{"formula": "clean m-HfO₂(001)", "case": "C atom (bonded to 2 H, O and C; one of 4 alike) of intact adsorbed Si(OEt)4, coverage 0.95 per nm²", "xc": "HSE06 ΔSCF on r2SCAN+rVV10 geometries", "remark": "not checked against measurements; the surface is metastable, as it has a lower form; partly dissociated, with a bond stretched by over 18%; at best metastable, as a reacted form is lower", "shift in C 1s binding energy relative to C bonded to 2 H, O and C in gas-phase Si(OEt)4 (TEOS) [eV]": -0.03}
{"formula": "OH-terminated α-cristobalite SiO₂(101) bearing 4.9 single Si–OH groups per square nanometer", "case": "C atom (in a molecule with no bond to the surface; bonded to 3 C and Ir) of intact adsorbed (1,5-cyclooctadiene)(ethylcyclopentadienyl)iridium, coverage 0.61 per nm²", "xc": "PBEsol ΔSCF on r2SCAN+rVV10 geometries", "remark": "not checked against measurements", "core-level C 1s binding-energy shift (relative to C bonded to 3 C and Ir in gaseous Ir(EtCp)(cod)) [eV]": 0.19}
{"formula": "hydroxylated monoclinic ZrO₂ (1̄11) facet with 4.5 μ-OH groups per nm²", "case": "C atom (bonded to 2 H, C and Zn, and to Zr of the surface) of intact adsorbed ZnEt2, coverage 0.75 per nm²", "xc": "r2SCAN ΔSCF on r2SCAN+rVV10 geometries", "remark": "not checked against measurements; a bond of the surface opens", "core-level binding-energy shift of C 1s with respect to C bonded to 2 H, C and Zn in ZnEt2 vapor [eV]": -1.23, "initial-state contribution to the C 1s core-level shift relative to C bonded to 2 H, C and Zn in gas-phase ZnEt2 [eV]": 0.20, "final-state (screening) part of the C 1s shift (relative to C bonded to 2 H, C and Zn in gaseous ZnEt2) [eV]": -1.43}
{"formula": "bare Ru(0001)", "case": "C atom (bonded to H and 2 C, and to 3 Ru of the surface; one of 2 alike) of intact adsorbed NiCp2, coverage 0.99 per nm²", "xc": "r2SCAN ΔSCF on r2SCAN+rVV10 geometries", "remark": "not checked against measurements; partly dissociated, with a bond stretched by over 18%", "work-function-corrected C 1s binding energy shift vs. C with 4 bonded H neighbours in CH₄ vapour (Φ of the adsorbate-free surface added) [eV]": -1.16, "initial-state C 1s binding energy shift (vs. C bound to 4 H in gaseous CH₄, work function of the adsorbate-free surface added) [eV]": 3.15, "final-state (FS) term of the C 1s CLS (ref. C bound to 4 H in CH₄ gas, adsorbate-free surface WF added) [eV]": -4.31}
{"formula": "alpha-alumina", "case": "C_O–Zr_Al pair, charge -1, atom: C with 3 Al at 1.86 to 1.95 Å and 1 Zr at 1.96 Å, part of the defect", "xc": "r2SCAN ΔSCF", "remark": "such values missed their lab check; less sure, as charge may have moved towards the hole", "C 1s core-level binding energy shift relative to substitutional C on the Al site in charge state +1 [eV]": -12.91, "C 1s XPS shift due to final-state effects (referenced to carbon substituting for aluminum in the +1 charge state) [eV]": -0.89}
{"formula": "pristine β-Si₃N₄(0001)", "case": "C atom (in C4H11NSi; bonded to 2 H and Si, and to Si of the surface) of reacted SiMe3(NMe2) (split into C4H11NSi (on N and Si), H (on N) and CH3 (on Si)), coverage 0.67 per nm²", "xc": "PBEsol ΔSCF on r2SCAN+rVV10 geometries", "remark": "not checked against measurements; the surface is metastable, as it has a lower form; other products may be lower", "C 1s core-electron binding energy (CEBE) relative to that of C with 3 H and one Si as bonded neighbours in the free Me3SiNMe2 molecule [eV]": -0.05}
{"formula": "Si(100)(2×1) with 0.5 ML NH₂ and 0.5 ML H paired on each dimer, with NH₂ confined to one side of the row", "case": "C atom (in C2H4; bonded to 2 H and C, and to Si of the surface; one of 2 alike) of reacted C2H4 (inserted into a surface Si-Si bond), coverage 0.85 per nm²", "xc": "r2SCAN ΔSCF on r2SCAN+rVV10 geometries", "remark": "not checked against measurements; other products may be lower", "ΔEB(C 1s) relative to C coordinated by 2 H and one C in C₂H₄ gas [eV]": -2.48, "C 1s chemical shift in the initial-state approximation, referenced to carbon bonded to 2 H and one C in the free C₂H₄ molecule [eV]": -0.04, "ΔBE_final-state(C 1s) vs. C bonded to 2 H and C in C₂H₄(g) [eV]": -2.44}
{"formula": "bare TiO₂ anatase (101) surface", "case": "C atom (bonded to 3 H and C) of intact adsorbed EtSH, coverage 0.86 per nm²", "xc": "HSE06 ΔSCF on r2SCAN+rVV10 geometries", "remark": "not checked against measurements", "C 1s XPS chemical shift from C bound to 3 H and one C in gas-phase CH3CH2SH [eV]": -0.45}
{"formula": "SiO2 on 4H-SiC(11-20)", "case": "C atom (bonded to 1 H at 1.09 Å and 3 Si at 1.86 to 1.87 Å; bonded to the added H; 0.7 Å into the 4H-SiC from the interface) at a Si vacancy with added 2 H (charge 0; 2.1 Å into the 4H-SiC from the interface) in a stack", "xc": "PBEsol ΔSCF on HSE06 geometries", "remark": "atoms' shifts narrowly missed their lab check; one small model of the interface", "EB(C 1s, with defect) − EB(C 1s, same atom without defect) [eV]": -0.06, "C 1s initial-state shift referenced to the same atom without the defect [eV]": -0.20, "final-state relaxation contribution to the C 1s BE shift vs. the same atom with no defect [eV]": 0.14}
{"formula": "Mo(110)-(2×1) with 0.5 ML of O in threefold hollow sites", "case": "C atom (in C2H6N; bonded to 3 H and N; one of 2 alike) of reacted Hf(NMe2)4 (split into C6H18HfN3 (on Mo and O) and C2H6N (on Mo)), coverage 0.89 per nm²", "xc": "r2SCAN ΔSCF on r2SCAN+rVV10 geometries", "remark": "not checked against measurements; other products may be lower", "core-level C 1s binding-energy shift (relative to C bonded to 3 H and N in gaseous Hf(NMe2)4, a mean over 8 such atoms, after adding the adsorbate-free surface's work function) [eV]": -0.61, "initial-state part of the C 1s shift (relative to C bonded to 3 H and N in gaseous Hf(NMe2)4, a mean over 8 such atoms, after adding the adsorbate-free surface's work function) [eV]": 1.58, "final-state (screening) part of the C 1s shift (relative to C bonded to 3 H and N in gaseous Hf(NMe2)4, a mean over 8 such atoms, after adding the adsorbate-free surface's work function) [eV]": -2.19}
{"formula": "amorphous InGaZnO₄ with a surface OH density of 6.9 nm⁻²", "case": "C atom (bonded to 2 H, N and C; one of 4 alike) of intact adsorbed Hf(NEtMe)4, coverage 0.43 per nm²", "xc": "HSE06 ΔSCF on r2SCAN+rVV10 geometries", "remark": "not checked against measurements; one small patch, and a learned potential made the glass; the surface is metastable, as it has a lower form; at best metastable, as a reacted form is lower", "ΔBE(C 1s) vs. gas-phase TEMAHf (reference C bonded to 2 H, N and C) [eV]": -0.56}
{"formula": "bare TiN(100)", "case": "C atom (bonded to H and 2 C; one of 3 alike) of intact adsorbed benzaldehyde, coverage 0.86 per nm²", "xc": "PBEsol ΔSCF on r2SCAN+rVV10 geometries", "remark": "not checked against measurements", "core-level C 1s binding-energy shift (relative to C bonded to H and 2 C in gaseous benzaldehyde, a mean over 3 such atoms, after adding the adsorbate-free surface's work function) [eV]": -3.24}
{"formula": "O-covered Ir(111) (0.25 ML, fcc sites, 2×2)", "case": "C atom (bonded to O and Co; one of 4 alike) of intact adsorbed dicobalt hexacarbonyl tert-butylacetylene, coverage 0.98 per nm²", "xc": "PBEsol ΔSCF on r2SCAN+rVV10 geometries", "remark": "not checked against measurements; at best metastable, as a reacted form is lower; a charge-transfer final state, so the main line may lie higher", "core-level C 1s binding-energy shift (relative to C bonded to O and Co in gaseous CCTBA, a mean over 6 such atoms, after adding the adsorbate-free surface's work function) [eV]": -1.05}
{"formula": "hydroxylated wurtzite ZnO(0001) (5.6 bridging OH/nm²)", "case": "C atom (in C4H9O; bonded to 3 H and C; one of 3 alike) of the adsorbed product of the step OH* + tBuOH → OtBu* + H2O, coverage 0.92 per nm²", "xc": "HSE06 ΔSCF on r2SCAN+rVV10 geometries", "remark": "not checked against measurements; the slab has an unscreened polarization field; the product may have lower forms", "core-level C 1s binding-energy shift (relative to C bonded to 3 H and C in gaseous tBuOH) [eV]": -1.98}